{"formula": "trigonal PbTiI6", "sg": "P-31c", "xc": "r2SCAN+rVV10", "magnetic moment [μB/atom]": 0.00}
{"formula": "hexagonal Ni3Ga2Sb", "sg": "P6/mmm", "xc": "DFT (LDA)", "magnetic moment [μB/atom]": 0.00}
{"formula": "rhombohedral Y7H2O7F5", "sg": "R3", "xc": "DFT (r2SCAN)", "density ρ [g/cm^3]": 5.05, "energy relative to competing phases [meV atom⁻¹]": 8, "cohesive energy of the solid [eV per atom]": 6.45}
{"formula": "orthorhombic La2MgO4", "sg": "Pbam", "case": "ion: Cu, by: interstitial, directions: 1", "xc": "HSE06 (on a learned potential's structures, which DFT didn't relax again where its forces were small, with any size correction from that potential's own relaxations, and in HSE06's lattice)", "lowest barrier to long-range interstitial Cu migration with the HSE06 hybrid functional [eV]": 0.99}
{"formula": "rhombohedral Ca2CoSi", "sg": "R3m", "xc": "DFT (r2SCAN)", "magnetic moment [μB/atom]": 0.00}
{"formula": "orthorhombic VNiPd", "sg": "Pmmn", "xc": "DFT (r2SCAN)", "density ρ [g/cm^3]": 9.32, "energy relative to competing phases [meV atom⁻¹]": 38, "cohesive energy of the solid [eV per atom]": 4.71, "electronic density of states at the Fermi level N(EF) [per eV per atom]": 0.66}
{"formula": "SrScSbS", "sg": "P4/nmm", "xc": "DFT (r2SCAN)", "density ρ [g/cm^3]": 4.50, "energy relative to competing phases [meV atom⁻¹]": 57, "cohesive energy of the solid [eV per atom]": 4.57, "electronic density of states at the Fermi level N(EF) [per eV per atom]": 0.07}
{"formula": "rhombohedral Ac2CoSi", "sg": "R3m", "xc": "optB86b-vdW", "density ρ [g/cm^3]": 7.84, "energy relative to competing phases [meV atom⁻¹]": 52, "electronic density of states at the Fermi level N(EF) [per eV per atom]": 0.84}
{"formula": "5H-barium iridium trioxide", "sg": "C2/m", "xc": "DFT (r2SCAN)", "elongation of the equilibrium morphology": 1.19, "equilibrium morphology flatness": 1.01, "Wulff area ratio A_{hkl}/A_total for the dominant form [%]": 35, "area-weighted mean surface energy from the Wulff construction [J/m^2]": 0.92, "energy of formation for a particle 5 nanometres in size [eV per atom]": -1.690, "degree of sphericity of the equilibrium crystal habit": 0.93}
{"formula": "cubic Ni2In2O7", "sg": "Fd-3m", "xc": "DFT (r2SCAN)", "bulk modulus [GPa]": 228}
{"formula": "InAs3O9", "sg": "P21/c", "case": "(001) surface", "xc": "DFT (r2SCAN)", "surface energy γ [J/m^2]": 0.54}
{"formula": "triclinic Au5RuSb5BrF36", "sg": "P-1", "xc": "r2SCAN+rVV10", "remark": "the magnetic order is undecided", "largest atom-resolved magnetic moment [μB]": 1.53, "magnetic polarization J [T]": 0.05, "energy gain of the FM state over the most stable alternative spin configuration [meV per magnetic atom]": 0.0}
{"formula": "monoclinic La2B8O15(10-1) surface", "sg": "P2/c", "xc": "DFT (r2SCAN)", "surface energy γ [J/m^2]": 1.07}
{"formula": "monoclinic ordered Ga0.5Al1.5O3", "sg": "Pc", "xc": "DFT (r2SCAN)", "electronic dielectric constant": 3.43, "lowest optical phonon frequency at Γ [1/cm]": 177, "highest optical phonon frequency for q → 0 including the nonanalytic term [1/cm]": 850}
{"formula": "ScGaO3", "sg": "C2/m", "xc": "r2SCAN, of the electrons alone, at long wavelengths", "n_max − n_min": 0.088, "index of refraction (n)": 1.961}
{"formula": "cubic Lu2AgGa", "sg": "Fm-3m", "case": "neutral Ga monovacancy, in the gallium-rich limit", "xc": "DFT (r2SCAN)", "ΔEf [eV]": 2.54}
{"formula": "tetragonal Ba5Sn4O13", "sg": "I4/mmm", "xc": "DFT (r2SCAN)", "G-modulus [GPa]": 80, "tensile modulus [GPa]": 202}
{"formula": "GeSiB5", "sg": "P21/c", "xc": "DFT (r2SCAN)", "bulk modulus [GPa]": 163}
{"formula": "monoclinic MgZn2BeS4", "sg": "Pc", "xc": "DFT (r2SCAN)", "calculated energy band gap [eV]": 3.63}
{"formula": "rhombohedral Fe4Co3", "sg": "R-3m", "xc": "DFT (r2SCAN)", "cell volume per atom [A^3/atom]": 11.4}
{"formula": "tetragonal ordered Ta2W9Sb0.5P0.5", "sg": "P4mm", "xc": "DFT-PBEsol", "cell volume per atom [A^3/atom]": 16.1}
{"formula": "tetragonal HgTlIn2P4", "sg": "I-42m", "xc": "r2SCAN+rVV10", "density ρ [g/cm^3]": 6.15, "cohesive energy of the solid [eV per atom]": 2.83, "electronic density of states at the Fermi level N(EF) [per eV per atom]": 0.369}
{"formula": "orthorhombic Li3ScAl2C3(100) surface", "sg": "Imm2", "xc": "DFT (r2SCAN)", "surface energy γ [J/m^2]": 1.13}
{"formula": "triclinic Sr2B5O9(OH)·H2O", "sg": "P1", "xc": "DFT (r2SCAN)", "G-modulus [GPa]": 45, "tensile modulus [GPa]": 112}